{"formula": "CoPbH3", "sg": "Cmcm", "xc": "rVV10", "energy of formation [eV/atom]": 0.2}
{"formula": "CaHgSb", "sg": "P-62m", "xc": "PBE", "remark": "doubtful: it includes the strain energy of another functional's geometry", "energy of formation [eV/atom]": -0.6}
{"formula": "NaAgCl2", "sg": "P4/mmm", "xc": "rev-vdW-DF2", "hole mass (harmonic mean over directions) [m_e]": 0.698}
{"formula": "Sb₂O₃", "sg": "#164", "xc": "revPBE", "theoretical smallest direct gap [eV]": 0.812, "expt.": "Sb2O3 (orthorhombic, Pccn): optical gap = 3.3 eV"}
{"formula": "CaBe₂As₂", "sg": "#164", "case": "+1% uniaxial strain along [0001]", "xc": "PET-OMAD-S+D3(BJ) (machine-learned potential)", "volume [Å³/atom]": 17}
{"formula": "MgZn4Se2Te3", "sg": "I-4m2", "xc": "LDA", "remark": "doubtful: it includes the strain energy of another functional's geometry", "energy of formation [eV/atom]": -0.6}
{"formula": "antifluorite Mg₂Sn", "sg": "#225", "case": "at 3 GPa", "xc": "r2SCAN", "theoretical smallest direct gap [eV]": 2.288, "expt.": "Mg2Sn (Fm-3m) at ambient pressure: smallest direct gap = 1.2 eV"}
{"formula": "MgSc₂HfO₆", "sg": "#164", "xc": "r2SCAN", "energy of formation [eV/atom]": -3.4}